First-principles data

bare Rh(111), surface Rh atom (bonded to H and 9 Rh, and to S of the adsorbate; 0.1 Å above the adsorbate-free surface's top heavy atom) beside reacted BuSH (split into C4H9S (on Rh) and H (on Rh)), coverage 1.01 per nm²; r2SCAN+rVV10 (remark: other products may be lower); Rh–H bond length: 1.82 angstrom; smallest bonded Rh–Rh distance: 2.70 angstrom; largest bond length d(Rh–Rh): 2.77 angstrom; Rh–S bond length to the adsorbate: 2.23 angstrom